Simulation summary

formula & space group & system & theory & remark & conduction band minimum below the vacuum level [eV] \\
\hline
Hf1 S6 Zr1 & - & two-dimensional crystal & r2SCAN & doubtful & 4.82 \\
BaO & - & (10-10) film, about 8 Å thick & SCAN+rVV10 & - & 0.96 \\
La2Pt2SbP & P3m1 & (11-20) surface, 4.4 Å film & SOGGA & - & 2.95 \\
SrGe2As2 & R-3m & sheet, 1 layer & MGGAC & - & 3.76 \\
(100)-oriented Be1 Cd1 Se2 surface & Pmn2$_{1}$ & 9.7 Å slab & WC & - & 3.79 \\
Si1 Te2 & - & two-dimensional crystal & r2SCAN & - & 3.62 \\
(010)-oriented M-fergusonite LuNbO$_{4}$ surface & - & 5.4 Å slab & rev-vdW-DF2 & - & 3.45 \\
I2 S2 Ti1 & - & two-dimensional crystal & optPBE-vdW & - & 5.22 \\
YBiO2I2 & - & sheet & r²SCAN+D3(BJ) & doubtful & 4.18 \\
(010)-oriented Al1 Ga3 In1 P5 surface & Cm & 3.9 Å slab & r2SCAN & - & 3.64 \\
(100)-oriented Ba1 Ge1 Li2 O4 surface & I$\bar{4}$2m & 13.4 Å slab & PBEsol & - & 2.85 \\
Br2 F1 Y1 & Immm & two-dimensional crystal, number of layers: 1 & HSE06+D3 & - & 3.25 \\
(100)-oriented Cl1 O2 Sb1 Sr1 surface & Cmcm & 11.3 Å slab & PBEsol & - & 4.24 \\
ZrTiSnS6 & R3 & sheet, 1 layer & HSE06+D3(BJ) & - & 5.82 \\
I3 Y1 & - & $\mathrm{Hf_{Y}}$ center in a sheet, on 1 of 8 sublattice sites & PBEsol & - & 3.88 \\
RbTlS & C2/m & (110) surface, 12.6 Å film & HSE06 & - & 2.00 \\
(010)-oriented Ag2 Ra1 S4 Sn1 surface & I222 & 3.6 Å slab & r2SCAN & - & 3.58 \\
(100)-oriented Mg1 Se5 Zn4 surface & I$\bar{4}$ & 13.5 Å slab & LDA & - & 4.76 \\
LuScS2Br2 & - & neutral Lu-on-Sc antisite in a sheet, 36-atom cell & PBEsol & - & 4.45 \\
Cu1 Ir1 S2 & - & film with its surfaces parallel to the (11$\bar{2}$0) planes, ca. 14 Å thick, in the ordered crystal's own setting, outermost Ir sites occupied by Rh & BLYP & - & 4.76 \\
(110)-oriented Hg2 Se1 Te1 surface & I$\bar{4}$2d & 4.5 Å slab & WC & - & 3.75 \\
Al2Se3 & Imm2 & (110) surface, 7.3 Å film & BLYP & - & 3.38 \\
(11$\bar{2}$0)-oriented Ge1 Hg1 Se1 surface & P3m1 & 5.9 Å slab & WC & - & 3.86 \\
MgCdS2 & Pmc21 & (010) surface, 21.1 Å film & PBEsol & - & 4.29 \\